First-principles data

When the gas-phase reaction Al(N(CH3)2)2(MeCp) → AlH(N(CH3)2)2 + cyclo[C(CH2)CHCHCHCH] is calculated with r²SCAN+rVV10//PBE0-D3(BJ) (remark: the same calculation in ωB97M-V missed its lab check on main-group barriers; a bond opens before this saddle, over an unknown barrier), the activation enthalpy at 298 K (one step) is 190.6 kJ/mol.

When the gas-phase silylation SiH3N(CH3)2 + SiH4 → Si2H6 + HN(CH3)2 is calculated with r²SCAN-D4//ωB97X-D3(BJ) (remark: not checked against measurements), the Δ‡H at 298 K (singlet PES, referenced to separated reactants) is 159.4 kJ/mol.